Calculated properties

| crystal | space group | case | method | remark | result |
|---|---|---|---|---|---|
| monoclinic Ag2SSe3SiZn | No. 8 | biaxial ε∥ = -2.4%, (100) plane | r2SCAN | - | total energy per atom referenced to zero strain 7.694 meV/atom; ⟨σ∥⟩ (tension positive) -2.151 GPa |
| orthorhombic indium monosulfide | No. 58 | biaxial ε∥ = -0.8%, (001) plane | PBEsol | doubtful: it relaxed to a cell whose proportions differ from the given one's by over 8% | total energy per atom referenced to zero strain 1.040 meV/atom; ⟨σ∥⟩ (tension positive) -0.792 GPa |
| Ca3ZnO4 | Cmmm | -2.4% uniaxial strain along [001] | rigid-ion Morse (force field) | - | total energy per atom referenced to zero strain 3.092 meV/atom; uniaxial stress σ (positive in tension) -3.293 GPa |
| tetragonal SSe2TeZn4 | No. 121 | under uniaxial strain of -3% in the [001] direction, other dimensions fixed | BEEF-vdW | - | total energy per atom referenced to zero strain 5.877 meV/atom; uniaxial stress σ (positive in tension) -2.300 GPa |
| hexagonal AgAuCs2Te2 | No. 187 | uniaxially strained by -0.5% along [0001] | BEEF-vdW | - | total energy per atom referenced to zero strain 0.097 meV/atom; uniaxial stress σ (positive in tension) -0.129 GPa |
| 2H-barium nickelate | No. 194 | biaxial ε∥ = +1%, (0001) plane | rev-vdW-DF2 | - | total energy per atom referenced to zero strain 1.696 meV/atom; ⟨σ∥⟩ (tension positive) 2.064 GPa |
| cubic distrontium silicide | - | biaxial ε∥ = +1.6%, (001) plane | PBEsol | - | total energy per atom referenced to zero strain 3.607 meV/atom; ⟨σ∥⟩ (tension positive) 1.172 GPa |
| wurtzite cadmium selenide | No. 186 | uniaxially strained by -2.25% along [11-20] | PBEsol | - | total energy per atom referenced to zero strain 2.022 meV/atom; uniaxial stress σ (positive in tension) -0.979 GPa |
| monoclinic Cl2INa | No. 15 | biaxial ε∥ = -1%, (001) plane | PBEsol | - | total energy per atom referenced to zero strain 0.333 meV/atom; ⟨σ∥⟩ (tension positive) -0.186 GPa |
| thortveitite (scandium disilicate) | - | biaxial ε∥ = -1.2%, (001) plane | rigid-ion Morse (force field) | - | total energy per atom referenced to zero strain 2.563 meV/atom; ⟨σ∥⟩ (tension positive) -2.982 GPa |
| trigonal CdMgS3Sn | No. 156 | biaxial ε∥ = +1%, (11-20) plane | PET-OMat-S (machine-learned potential) | - | total energy per atom referenced to zero strain 1.355 meV/atom; ⟨σ∥⟩ (tension positive) 1.052 GPa |
| Y2S2Se | Immm | +4.5% shear strain between [010] and [100] | PET-OMAD-S (machine-learned potential) | - | total energy per atom referenced to zero strain 4.211 meV/atom; tangential stress 1.119 GPa |
| tetragonal Al2SeSn | No. 122 | +3% (110) biaxial strain, out-of-plane dimension fixed | PET-MAD-S 1.6 (machine-learned potential) | - | total energy per atom referenced to zero strain 17.13 meV/atom; ⟨σ∥⟩ (tension positive) 3.198 GPa |
| trigonal Ga2InP3 | No. 156 | biaxial ε∥ = +1.6%, (0001) plane | r2SCAN | - | total energy per atom referenced to zero strain 5.951 meV/atom; ⟨σ∥⟩ (tension positive) 2.672 GPa |
| chalcopyrite silver indium sulfide | No. 122 | biaxial ε∥ = -1.5%, (001) plane | PET-OMat-S (machine-learned potential) | - | total energy per atom referenced to zero strain 1.572 meV/atom; ⟨σ∥⟩ (tension positive) -0.662 GPa |
| tetragonal zirconium germanate | No. 88 | biaxial ε∥ = -1.6%, (100) plane | rigid-ion Morse (force field) | - | total energy per atom referenced to zero strain 8.025 meV/atom; ⟨σ∥⟩ (tension positive) -7.874 GPa |
| Mg2Zn3Te5 | I-4m2 | +1.5% uniaxial strain along [110], other dimensions held | r2SCAN+D4 | - | total energy per atom referenced to zero strain 1.281 meV/atom; uniaxial stress σ (positive in tension) 0.899 GPa |
| Y2AlN3 | Immm | +0.8% biaxial strain in the (010) plane | LDA | - | total energy per atom referenced to zero strain 2.169 meV/atom; ⟨σ∥⟩ (tension positive) 3.303 GPa |
| trigonal GeSi4Sn | No. 156 | uniaxially strained by -1.6% along [0001] | HSE06 | - | total energy per atom referenced to zero strain 2.998 meV/atom; uniaxial stress σ (positive in tension) -2.648 GPa |
| rhombohedral graphite (carbon) | - | uniaxially strained by -2% along [11-20] | SCAN+rVV10 | - | total energy per atom referenced to zero strain 12.52 meV/atom; uniaxial stress σ (positive in tension) -22.87 GPa |
| Cu3TaS2Te2 | Cmm2 | +3% uniaxial strain along [010] | r2SCAN | - | total energy per atom referenced to zero strain 3.945 meV/atom; uniaxial stress σ (positive in tension) 1.781 GPa |
| B20 RuGe | P213 | +0.75% biaxial strain in the (111) plane | PET-OMat-S (machine-learned potential) | - | total energy per atom referenced to zero strain 1.587 meV/atom; ⟨σ∥⟩ (tension positive) 2.356 GPa |
| cubic Ru2SiZr | No. 225 | uniaxially strained by -1% along [001] | PBEsol | - | total energy per atom referenced to zero strain 1.632 meV/atom; uniaxial stress σ (positive in tension) -3.601 GPa |
| hexagonal Br2FLa | No. 194 | uniaxially strained by -1.5% along [11-20] | r2SCAN+D3(BJ) | - | total energy per atom referenced to zero strain 1.442 meV/atom; uniaxial stress σ (positive in tension) -1.152 GPa |
| zinc aluminate spinel | No. 227 | uniaxially strained by -1.5% along [111] | mBEEF | - | total energy per atom referenced to zero strain 2.522 meV/atom; uniaxial stress σ (positive in tension) -5.414 GPa |
| ilmenite-type MgGeO3 | R-3 | -1.5% biaxial strain in the (10-10) plane | MACE-MPA-0+D3(BJ) (machine-learned potential) | - | total energy per atom referenced to zero strain 4.821 meV/atom; ⟨σ∥⟩ (tension positive) -5.333 GPa |
| orthorhombic Al3Hf2Ir3Mg3Ti | No. 44 | +1.5% (001) biaxial strain, out-of-plane dimension fixed | PBEsol | - | total energy per atom referenced to zero strain 7.071 meV/atom; ⟨σ∥⟩ (tension positive) 4.639 GPa |
| RuAl2 | Fddd | -0.5% biaxial strain in the (100) plane | r2SCAN+SOC | - | total energy per atom referenced to zero strain 0.899 meV/atom; ⟨σ∥⟩ (tension positive) -2.117 GPa |
| tetragonal Br5Cs2HfI | No. 107 | under uniaxial strain of +2% in the [110] direction, other dimensions fixed | PBEsol | - | total energy per atom referenced to zero strain 0.722 meV/atom; uniaxial stress σ (positive in tension) 0.313 GPa |
| ZB indium phosphide | - | biaxial ε∥ = -2%, (110) plane | LDA | - | total energy per atom referenced to zero strain 8.499 meV/atom; ⟨σ∥⟩ (tension positive) -2.758 GPa |
| trigonal MoS4Te4W3 | No. 156 | -3% (0001) biaxial strain, out-of-plane dimension fixed | PET-OMAD-S+D3(BJ) (machine-learned potential) | - | total energy per atom referenced to zero strain 28.54 meV/atom; ⟨σ∥⟩ (tension positive) -8.303 GPa |
| AlBPSb | P3m1 | +2% biaxial strain in the (0001) plane | SevenNet-l3i5 (machine-learned potential) | - | total energy per atom referenced to zero strain 6.621 meV/atom; ⟨σ∥⟩ (tension positive) 2.571 GPa |